Computed values

compound  space group  case  method  remark  result
Ta2CrMn3  R-3m  Mo substituting for Ta, 1 in 8  r²SCAN  doubtful  length of lattice vector a 4.961 Å; c-axis lattice parameter 11.65 Å; average bond length at the dopant site (16 nearest neighbors) 2.893 Å; relative change in volume per atom -0.440 %
AsPSr2Zn (110)  Cmc21, #36  8.2-Å-thick slab  HSE06  -  calculated minimum direct band gap 1.637 eV
InPtRh2 (100)  I4/mmm, #139  6.0-Å-thick slab  HSE06  doubtful: it includes the strain energy of another functional's geometry  specific surface energy 1.76 J m-2
Mg8ScPt6  R-3  (0001) surface, 10.8 Å film  rMS-RPBEl  doubtful: it includes the strain energy of another functional's geometry  specific surface energy 0.90 J m-2
AlB2N3  P63/mcm, #193  nanosheet, layer count 2  r²SCAN  -  electron affinity 1.54 eV
Ti6Pb2O  P-3m1  (10-10) surface, 15.4 Å film  LDA  -  calculated energy gap 0.00 eV
NiPt7Sn8  P-3m1  -  PET-OMat-S (machine-learned potential)  -  ΔH_f -0.54 eV/atom
Ca2Co3O8  C2/m, #12  F dopant on an O site (site 1 of 3), 1/16 substitution  HSE12s  -  N(E) within ~0.4 eV of E_F 0.000 states/eV per atom; total spin magnetic moment of the cell 5 μB; highest spin magnetic moment among all atomic sites 1.107 μB
Co2In4Sc3  P-6, #174  -  PBEsol  -  N(E) within ~0.4 eV of E_F 0.611 states/eV per atom; spin polarization near E_F -10.99 %; highest spin magnetic moment among all atomic sites 0.527 μB
As2In5PSb2 (100)  Imm2, #44  8.8-Å-thick slab  PBEsol  -  specific surface energy 0.49 J m-2
AlLi2Pt (110)  F-43m, #216  12.7-Å-thick slab  LDA  -  N(E) within ~0.2 eV of E_F 0.384 states/eV per atom
AsCdCs  P4/nmm, #129  -  HSE06  -  ΔH_f -0.49 eV/atom
B2NP  P-4m2  (100) surface, 13.0 Å film  LDA  doubtful: the gap is so narrow that the bands may be crossed or inverted  calculated energy gap 0.08 eV
CuInSn2 (110)  P4/mmm, #123  4.5-Å-thick slab  HSEsol  -  workfunction 4.53 eV
Ge7Hf10  P-31m, #162  -  HSE06  -  N(E) within ~0.4 eV of E_F 0.409 states/eV per atom
black zinc diphosphide  -  Au dopant on a P site (site 4 of 4), 1/16 substitution  r²SCAN  -  length of lattice vector a 8.717 Å; b-axis lattice constant 7.269 Å; c-axis lattice parameter 7.757 Å; average bond length at the dopant site (4 nearest neighbors) 2.558 Å; relative change in volume per atom 2.033 %